Calculated properties

Task: estimate the DFT-r2SCAN result for an O atom (bonded to 1 Ga and 2 Zn; 2.34 Å from the defect) at interstitial H (charge -1; as a hydroxyl; nearest metals Zn at 2.4 Å, Ga at 2.4 Å, Zn at 2.4 Å, Zn at 2.6 Å and Ga at 3.2 Å) in a-Ga-Zn-O (cation ratio Ga:Zn = 1:1) (remark: not checked against measurements; a learned potential made the glass; metals trap two of the electrons; includes a lasting rearrangement of the glass; without the cell's charged background, about 0.2 eV higher per unit of positive charge; with the core hole its sign may differ).
Answer: initial-state O 1s binding-energy shift (relative to its element's mean in the defect-free film) 0.04 eV and initial-state O 1s binding-energy shift (relative to the same atom without the defect) 0.16 eV